Calculated properties

[PET-OMat-S (machine-learned potential)] PdCuSiGe3 (space group R3m) (remark: doubtful: the cell and its end members may not have kept one structure): energy relative to the composition-weighted average of PdCuSi4 and PdCuGe4 in their R-3m forms = 18.78 meV/atom